- AlMo6V2 [C2/m]: r2SCAN Bader partial charge averaged over V sites 0.67 e, Bader partial charge averaged over Mo sites -0.36 e, Bader partial charge averaged over Al sites 0.81 e
- Mn5Ga [Cmmm]: r2SCAN Bader partial charge averaged over Mn sites 0.13 e, Bader partial charge averaged over Ga sites -0.65 e
- AgAsO6Te [P-31c]: r2SCAN Bader partial charge averaged over Ag sites 0.80 e, Bader partial charge averaged over As sites 2.82 e, Bader partial charge averaged over Te sites 3.38 e, Bader partial charge averaged over O sites -1.17 e
- Hf2La2O5Te2 [I4/mmm]: r²SCAN+rVV10 Bader partial charge averaged over La sites 1.87 e, Bader partial charge averaged over Hf sites 2.65 e, Bader partial charge averaged over O sites -1.37 e, Bader partial charge averaged over Te sites -1.10 e
- CaP3O9 [C2221]: r2SCAN Bader partial charge averaged over Ca sites 1.72 e, Bader partial charge averaged over P sites 3.89 e, Bader partial charge averaged over O sites -1.49 e
- FeNi2Pt [I-4m2]: r2SCAN Bader partial charge averaged over Fe sites 0.73 e, Bader partial charge averaged over Ni sites 0.09 e, Bader partial charge averaged over Pt sites -0.91 e
- Ag2Se4Tl2U [C2/m]: r²SCAN+rVV10 Bader partial charge averaged over Tl sites 0.57 e, Bader partial charge averaged over Ag sites 0.24 e, Bader partial charge averaged over U sites 1.94 e, Bader partial charge averaged over Se sites -0.89 e
- Fe6O13Sr4 [Iba2]: r²SCAN+U Bader partial charge averaged over Sr sites 1.61 e, Bader partial charge averaged over Fe sites 1.83 e, Bader partial charge averaged over O sites -1.34 e
- YZn5 [P6/mmm]: r2SCAN Bader partial charge averaged over Y sites 1.64 e, Bader partial charge averaged over Zn sites -0.33 e
- KO2Pu [R-3m]: r²SCAN+U Bader partial charge averaged over K sites 0.80 e, Bader partial charge averaged over Pu sites 2.00 e, Bader partial charge averaged over O sites -1.40 e
- MoV2 [C2/m]: r2SCAN Bader partial charge averaged over V sites 0.33 e, Bader partial charge averaged over Mo sites -0.65 e
- RbFeCl4 [Pnma]: r²SCAN+U+rVV10 Bader partial charge averaged over Rb sites 0.90 e, Bader partial charge averaged over Fe sites 1.61 e, Bader partial charge averaged over Cl sites -0.63 e